Within HSE06 on r²SCAN geometries, an O atom (neighbours Ga at 1.77 Å (which has 4 O), Zn at 1.94 Å (4 O), In at 2.15 Å (5 O); 1.8 Å from the defect) at an O vacancy (charge +2; the missing O was bonded to 1 In, 1 Ga and 1 Zn; nearest metals Ga at 2.2 Å, In at 2.3 Å, Zn at 2.3 Å, Zn at 2.7 Å and Zn at 3.2 Å) in amorphous InGaZnO4 (cooled at 3 K/ps) (remark: such values missed their lab check; a learned potential made the glass) is found to have a nuclear quadrupole coupling constant C_Q of ¹⁷O of 4.33 MHz and an electric field gradient asymmetry parameter of 0.79.